Calculated properties

La<sub>2</sub>NiTiO<sub>6</sub> (R-3)
functional: r2SCAN+U
volume: 12.1 Å³ per atom

Pu<sub>3</sub>PbH (Pm-3m)
functional: DFT-r2SCAN
states at the Fermi level: 2.42 per eV per atom

Cr<sub>3</sub>PdPt<sub>12</sub> (P4/mmm)
functional: DFT-r2SCAN
nearest neighbours (Cr–Pt): 2.72 Å
nearest neighbours (Pt–Pt): 2.74 Å
nearest neighbours (Pd–Pt): 2.76 Å

Sc<sub>2</sub>BiO (P4/nmm)
functional: DFT-r2SCAN
states at the Fermi level per eV per atom of its element (Sc 3d): 0.80
states at the Fermi level per eV per atom of its element (Bi 6s): 0.008
states at the Fermi level per eV per atom of its element (Bi 6p): 0.096
states at the Fermi level per eV per atom of its element (O 2p): 0.031

NaLiReCl<sub>6</sub> (P-31c)
functional: DFT-r2SCAN
calculated least direct gap: 1.96 eV
calculated band gap with spin-orbit coupling: 1.74 eV

ScCoRh<sub>2</sub>B (P4/mmm)
functional: DFT-r2SCAN
quadrupole coupling size (Co): 75.9 MHz
highest NQR line (Co): 16.3 MHz
field gradient Vzz (Rh): -5.67 ×10²¹ V/m²
field gradient's asymmetry (Rh): 0.05
field gradient Vzz (B): -0.06 ×10²¹ V/m²
field gradient's asymmetry (B): 0.00

Ca2Ni6P5 (I4/mmm)
functional: DFT-r2SCAN
interband ε2 (3 eV): 10
interband ε2 (5 eV): 7.2

Tl2SiF6 (Fm-3m)
functional: DFT-r2SCAN
field gradient Vzz (Tl): 0.00 ×10²¹ V/m²
field gradient Vzz (Si): 0.00 ×10²¹ V/m²
field gradient Vzz (F): 10.5 ×10²¹ V/m²
field gradient's asymmetry (F): 0.00

AgCuFe<sub>2</sub>O<sub>4</sub> (P-6m2)
functional: r2SCAN+U
formation energy: -1.22 eV per atom

TiCuSi (Pnma)
functional: DFT-r2SCAN
plasma frequency: 2.66 eV
rms Fermi velocity: 2.55 ×10⁵ m/s
resistivity times mean free path: 18.7 ×10⁻¹⁶ Ω m²
lowest plasma frequency: 2.29 eV
highest plasma frequency: 3.20 eV
resistivity times mean free path along best axis: 13.2 ×10⁻¹⁶ Ω m²

barium digermanide (Pnma)
functional: DFT-r2SCAN
electrons per atom (filled shells, Ba 5p): 6.0
band centre from the valence band top (filled shells, Ba 5p): -13.59 eV
electrons per atom (filled shells, Ge 4s): 1.6
band centre from the valence band top (filled shells, Ge 4s): -7.33 eV
electrons per atom (filled shells, Ge 4p): 3.1
band centre from the valence band top (filled shells, Ge 4p): -2.11 eV

NaYbCl<sub>4</sub> (P2/c)
functional: r2SCAN+rVV10
electron density of states mass: 21 m_e
effective density of conduction states at 300 K: 2.3e+21 per cm³
distance to the next conduction band of its spin: 0.00 eV
hole mass: 9.8 m_e
hole density of states mass: 12 m_e
effective density of valence states at 300 K: 1.1e+21 per cm³